DFT results

Q: What does PBEsol give for Al-site Co at the commensurate Al₃Sc(111)/TaN(0001) heterointerface, with TaN in the WC structure type and N-terminated (one solute atom per 0.87 nm², matched at 1:4 surface cells, rotated by 0°, TaN strained by -1.6% and -1.6%) (remark: not checked against measurements; an idealized interface, with no sites tried inside the TaN)?
A: The segregation energy from a substitutional site in bulk Al3Sc (negative if bound) (most stable site) is -0.12 eV.

Q: What does r2SCAN give for Ta substituting for Sc at the Σ5 (310)[001] symmetric tilt grain boundary in L1_2-Al₃Sc (substituting for Sc 1.9 Å from the boundary plane, one solute atom per 1.06 nm²) (remark: not checked against measurements)?
A: The segregation energy from a substitutional site in bulk Al3Sc (negative if bound) is -0.21 eV.